r2SCAN predicts that an Ir_{Hf} center in m-HfO2 (net spin 0 μB at charge -5 and 1 μB at charge -6, in a metastable form at charge -5) (remark: the same atoms are lower as another defect; an unsure charge correction; one charge would lose its carrier to a band; from an extrapolated curve; such values missed their lab check) has a lattice relaxation energy in charge state -6, starting from the relaxed structure of charge state -5 of 1.33 eV and a Huang–Rhys factor in charge state -6, starting from the geometry of charge state -5 of 53.